{"formula": "bare monoclinic HfO2(-111)", "case": "reaction Hf* + 2 Al(C2H5)3(g) → [2 Al in Hf's place, with 2 C2H5 adsorbed]* + Hf(C2H5)4(g) at a top Hf atom (originally bonded to 6 O), 1.31 nm² cell", "xc": "r²SCAN+rVV10", "remark": "not checked against measurements; a state may be metastable", "reaction energy of the conversion [eV]": -0.88}
{"formula": "clean bixbyite Y2O3(111)", "case": "reaction Y* + BCl3(g) → [1 B in Y's place]* + YCl3(g) at a top Y atom (originally bonded to 5 O), 1.94 nm² surface cell", "xc": "r²SCAN+rVV10", "remark": "not checked against measurements", "reaction energy of the conversion [eV]": 0.80}
{"formula": "clean β-Ga2O3(010) surface", "case": "reaction Ga* + TaCl5(g) → [1 Ta in Ga's place, with 2 Cl adsorbed]* + GaCl3(g) at a top Ga atom (originally bonded to 3 O), 1.37 nm² surface cell", "xc": "HSE06-D3(BJ)//r²SCAN+rVV10", "remark": "not checked against measurements; the surface is metastable, as it has a lower form", "reaction energy of the conversion [eV]": -4.69}
{"formula": "bare NiO(100)", "case": "reaction Ni* + BBr3(g) → [1 B in Ni's place, with 1 Br adsorbed]* + NiBr2(g) at a top Ni atom (originally bonded to 5 O), 1.38 nm² cell", "xc": "HSE06-D3(BJ)//r²SCAN+rVV10", "remark": "not checked against measurements", "reaction energy of the conversion [eV]": -0.60}
{"formula": "bare rutile SnO2(110)", "case": "reaction Sn* + TiF4(g) → [1 Ti in Sn's place]* + SnF4(g) at a top Sn atom (originally bonded to 5 O), 1.29 nm² cell", "xc": "ωB97M-V//r²SCAN+rVV10", "remark": "not checked against measurements; sensitive to the slab's thickness", "reaction energy of the conversion [eV]": 1.79}
{"formula": "bare (0001) surface of hexagonal La2O3", "case": "reaction La* + SiCl4(g) → [1 Si in La's place, with 1 Cl adsorbed]* + LaCl3(g) at a top La atom (originally bonded to 6 O), 1.20 nm² surface cell", "xc": "rev-vdW-DF2//r²SCAN+rVV10", "remark": "not checked against measurements", "reaction energy of the conversion [eV]": -1.03}
{"formula": "clean wurtzite ZnO(10-10) surface", "case": "reaction Zn* + TiF4(g) → [1 Ti in Zn's place, with 2 F adsorbed]* + ZnF2(g) at a top Zn atom (originally bonded to 3 O), 1.34 nm² surface cell", "xc": "RPBE//r²SCAN+rVV10", "remark": "not checked against measurements", "reaction energy of the conversion [eV]": 0.26}
{"formula": "clean Cu2O(111)", "case": "reaction Cu* + BCl3(g) → [1 B in Cu's place, with 2 Cl adsorbed]* + CuCl(g) at a top Cu atom (originally bonded to 1 O), 1.24 nm² surface cell", "xc": "rev-vdW-DF2//r²SCAN+rVV10", "remark": "not checked against measurements; a state may be metastable; its electronic state is in doubt", "reaction energy of the conversion [eV]": -1.35}
{"formula": "clean CaO(100)", "case": "reaction Ca* + WF6(g) → [1 W in Ca's place, with 4 F adsorbed]* + CaF2(g) at a top Ca atom (originally bonded to 5 O), 1.37 nm² surface cell", "xc": "ωB97M-V//r²SCAN+rVV10", "remark": "not checked against measurements", "reaction energy of the conversion [eV]": -3.64}
{"formula": "clean bixbyite In2O3(111)", "case": "reaction In* + MoF6(g) → [1 Mo in In's place, with 3 F adsorbed]* + InF3(g) at a top In atom (originally bonded to 5 O), 1.78 nm² surface cell", "xc": "RPBE//r²SCAN+rVV10", "remark": "not checked against measurements", "reaction energy of the conversion [eV]": -0.98}
{"formula": "(110)-oriented rutile TiO2 with a bare surface", "case": "reaction Ti* + HfCl4(g) → [1 Hf in Ti's place]* + TiCl4(g) at a top Ti atom (originally bonded to 5 O), 1.15 nm² surface cell", "xc": "rev-vdW-DF2//r²SCAN+rVV10", "remark": "not checked against measurements; sensitive to the slab's thickness", "reaction energy of the conversion [eV]": 0.03}
{"formula": "clean MgO(100)", "case": "reaction Mg* + B(CH3)3(g) → [1 B in Mg's place, with 1 CH3 adsorbed]* + Mg(CH3)2(g) at a top Mg atom (originally bonded to 5 O), 1.41 nm² surface cell", "xc": "rev-vdW-DF2//r²SCAN+rVV10", "remark": "not checked against measurements", "reaction energy of the conversion [eV]": 4.03}